First-principles data

Q: What does AM05 give for monoclinic NiHf (P21/m)?
A: The D(E) averaged from about 0.2 eV below to about 0.2 eV above EF is 0.635 states/eV per atom and the average band velocity magnitude at EF is 3.086 10⁵ m/s.

Q: What does DFT-HSE06 give for Pd (Fm-3m) (-1.5% biaxial strain in the (111) plane)?
A: The D(E) averaged from about 0.2 eV below to about 0.2 eV above EF is 1.436 states/eV per atom and the average band velocity magnitude at EF is 3.946 10⁵ m/s.

Task: estimate the DFT-r2SCAN result for monoclinic PtCu2Al (P2/m).
Answer: D(E) averaged from about 0.2 eV below to about 0.2 eV above EF 0.320 states/eV per atom, average band velocity magnitude at EF 6.890 10⁵ m/s, isotropically averaged Drude plasma energy 6.298 eV and mean ρ0 × λ over crystal directions 10.86 10⁻¹⁶ Ω m²

Q: What does DFT-HSE06 give for InB4N3P2 (Cm)?
A: The D(E) averaged from about 0.2 eV below to about 0.2 eV above EF is 0.102 states/eV per atom.

Q: What does DFT-r2SCAN give for YPO2F2 (P-4m2)?
A: The D(E) averaged from about 0.2 eV below to about 0.2 eV above EF is 0.143 states/eV per atom.

Q: What does LDA (VWN) give for tetragonal MgSc3Ag2 (P4/mmm)?
A: The D(E) averaged from about 0.2 eV below to about 0.2 eV above EF is 1.075 states/eV per atom.

Task: estimate the LDA (VWN) result for cubic Co3PtN (Pm-3m).
Answer: D(E) averaged from about 0.2 eV below to about 0.2 eV above EF 1.112 states/eV per atom, spin polarization around the Fermi energy -61.71 % and largest on-site spin moment 1.480 Bohr magnetons

Q: What does optB88-vdW give for tetragonal CaPdAuGa2 (I-4m2)?
A: The D(E) averaged from about 0.2 eV below to about 0.2 eV above EF is 0.440 states/eV per atom.

Task: estimate the HISS result for B11 TiAu (P4/nmm) (+2.4% uniaxial strain along [001]).
Answer: D(E) averaged from about 0.2 eV below to about 0.2 eV above EF 0.337 states/eV per atom and average band velocity magnitude at EF 6.579 10⁵ m/s

Q: What does r2SCAN+rVV10 give for Ta2CrTiMn2 (C2/m) (on the lattice of Ta2CrMn2Co)?
A: The D(E) averaged from about 0.2 eV below to about 0.2 eV above EF is 0.849 states/eV per atom.

Task: estimate the DFT (LDA) result for trigonal IrAl (P3m1) (on the lattice of NiAl).
Answer: D(E) averaged from about 0.2 eV below to about 0.2 eV above EF 0.529 states/eV per atom

Q: What does DFT-r2SCAN give for L21 HfNi2Ga?
A: The D(E) averaged from about 0.2 eV below to about 0.2 eV above EF is 0.661 states/eV per atom and the average band velocity magnitude at EF is 3.779 10⁵ m/s.

Task: estimate the vdW-DF2 result for monoclinic HfPd (P21/m).
Answer: D(E) averaged from about 0.2 eV below to about 0.2 eV above EF 0.735 states/eV per atom and average band velocity magnitude at EF 2.852 10⁵ m/s

Task: estimate the BEEF-vdW result for monoclinic Sr2SnSiGe (Pm).
Answer: D(E) averaged from about 0.2 eV below to about 0.2 eV above EF 0.356 states/eV per atom

Task: estimate the r2SCAN-L result for NbRh2Pd (P4/mmm).
Answer: D(E) averaged from about 0.2 eV below to about 0.2 eV above EF 0.797 states/eV per atom and average band velocity magnitude at EF 3.264 10⁵ m/s

Task: estimate the DFT-HSE06 result for tetragonal PtGe (P4/nmm).
Answer: D(E) averaged from about 0.2 eV below to about 0.2 eV above EF 0.130 states/eV per atom

Task: estimate the r2SCAN-L result for cubic TaRh2Cu (Fm-3m).
Answer: D(E) averaged from about 0.2 eV below to about 0.2 eV above EF 0.273 states/eV per atom and average band velocity magnitude at EF 4.550 10⁵ m/s

Task: estimate the SOGGA11 result for Ba2Y2LiAg3 (I4mm).
Answer: D(E) averaged from about 0.2 eV below to about 0.2 eV above EF 0.998 states/eV per atom

Task: estimate the optB88-vdW result for cubic ScCu2Zn (Fm-3m).
Answer: D(E) averaged from about 0.2 eV below to about 0.2 eV above EF 0.659 states/eV per atom and average band velocity magnitude at EF 4.691 10⁵ m/s

Task: estimate the HISS result for monoclinic HgP2 (C2/m).
Answer: D(E) averaged from about 0.2 eV below to about 0.2 eV above EF 0.262 states/eV per atom and average band velocity magnitude at EF 11.10 10⁵ m/s

Task: estimate the WC result for ZrPdAuZn (F-43m).
Answer: D(E) averaged from about 0.2 eV below to about 0.2 eV above EF 0.623 states/eV per atom and average band velocity magnitude at EF 5.024 10⁵ m/s

Q: What does DFT-PBEsol give for Nb5Al (Cmmm)?
A: The D(E) averaged from about 0.2 eV below to about 0.2 eV above EF is 0.882 states/eV per atom, the GH is 52.50 GPa, the Young's modulus (Voigt–Reuss–Hill average) is 142.9 GPa, the isotropically averaged Drude plasma energy is 4.724 eV, the mean ρ0 × λ over crystal directions is 9.543 10⁻¹⁶ Ω m² and the Hill-averaged Poisson ratio is 0.361.

Task: estimate the r2SCAN+rVV10 result for tetragonal NiCuAl2 (I-4m2).
Answer: D(E) averaged from about 0.2 eV below to about 0.2 eV above EF 0.300 states/eV per atom and average band velocity magnitude at EF 7.193 10⁵ m/s

Q: What does DFT (LDA) give for tetragonal ordered SrMg0.5Zn0.5 (P4/mmm) (+2.25% shear strain between [100] and [001])?
A: The D(E) averaged from about 0.2 eV below to about 0.2 eV above EF is 0.766 states/eV per atom and the average band velocity magnitude at EF is 4.164 10⁵ m/s.